Calculated properties

Formula & System & Functional & Remark & Initial-state Ga 1s binding-energy shift (relative to its element's mean in the defect-free film) [eV] & Initial-state Ga 1s binding-energy shift (relative to the same atom without the defect) [eV] \\
\hline
amorphous InGaZnO_x (In/Ga/Zn molar ratio 2/1/3) & Ga atom (bonded to 5 O; 3.78 Å from the defect) at interstitial H (charge +1; as a hydroxyl; nearest metals Ga at 2.4 Å, Zn at 2.6 Å, Zn at 2.7 Å, In at 2.7 Å and Ga at 3.0 Å) & r2SCAN meta-GGA & not checked against measurements; a learned potential made the glass; without the cell's charged background, about 0.2 eV higher per unit of positive charge; with the core hole its sign may differ & -0.15 & -0.04 \\
a-GaZnO (Ga:Zn = 5:1) & Ga atom (bonded to 5 O; to 4 O without the defect; 3.67 Å from the defect) at an O vacancy (charge 0; the missing O was bonded to 3 Ga; nearest metals Ga at 1.4 Å, Ga at 1.6 Å, Ga at 2.6 Å, Ga at 3.3 Å and Ga at 3.3 Å) & r2SCAN meta-GGA & not checked against measurements; a learned potential made the glass; includes a lasting rearrangement of the glass; with the core hole its sign may differ & 0.13 & -0.22 \\
amorphous In-Ga-Zn oxide (In:Ga:Zn = 1:3:6) & Ga atom (with a share of the trapped electrons; neighbours O at 1.85, 1.95, 1.95 and 2.12 Å; nearest metal In at 2.74 Å; 1.94 Å from the defect) at an O vacancy with one H 2.4 Å away (charge -1; as H on metal; the missing O was bonded to 2 In, 1 Ga and 1 Zn; the metals nearest to the vacant site are In at 1.7 Å, Ga at 1.9 Å, Zn at 2.3 Å, In at 2.6 Å and Zn at 3.4 Å) & r2SCAN meta-GGA & not checked against measurements; a learned potential made the glass; it may ionize in a larger cell; metals trap two of the electrons, and in HSE06 such forms are almost never as stable as charge +1; without the cell's charged background, about 0.2 eV higher per unit of positive charge; with the core hole its sign may differ & -0.31 & 0.10 \\
a-InGaZnO$_4$ (cooling rate 3 K/ps) & Ga atom (bonded to 4 O; 3.71 Å from the defect) at an O vacancy holding one H (charge -1; as H on metal; the missing O was bonded to 1 In, 1 Ga and 1 Zn; nearest metals Zn at 1.7 Å, In at 2.0 Å, Ga at 2.6 Å, Ga at 3.4 Å and Ga at 3.6 Å) & r2SCAN meta-GGA & not checked against measurements; a learned potential made the glass; metals trap two of the electrons, and in HSE06 such forms are almost never as stable as charge +1; without the cell's charged background, about 0.2 eV higher per unit of positive charge; with the core hole its sign may differ & 0.15 & -0.02 \\